Simulation summary

Q: What does r2SCAN+rVV10 give for an I atom (bonded to Si) of intact adsorbed SiI4 on clean Si-Co-Si trilayer-terminated CoSi2(111) (adsorbed at a surface density of 0.91 × 10¹⁴ per cm²) (remark: at best metastable, as a reacted form is lower)?
A: The I–Si bond length is 2.52 angstrom and the vertical position with respect to the top non-H surface atom prior to adsorption is 4.9 angstrom.